| compound | space group | case | theory | remark | result |
|---|---|---|---|---|---|
| (1 1 0)-oriented CuAuSi surface | F-43m, No. 216 | d_slab = 4.0 Å | DFT (PBEsol) | doubtful | electronic density of states near the Fermi level (within about 0.2 eV) 0.435 states/eV per atom |
| MgNbCo2 | P4/mmm | (110) surface, 8.6 Å film | DFT-LDA | - | electronic density of states near the Fermi level (within about 0.2 eV) 0.627 states/eV per atom; highest spin moment of any atom 0.000 Bohr magnetons |
| TiNb2As | I-4 | (100) surface, 10.2 Å film | r2SCAN meta-GGA | - | electronic density of states near the Fermi level (within about 0.2 eV) 0.809 states/eV per atom |
| NiAuSnSb | P3m1 | (11-20) surface, 6.2 Å film | optB86b-vdW | - | electronic density of states near the Fermi level (within about 0.2 eV) 0.700 states/eV per atom |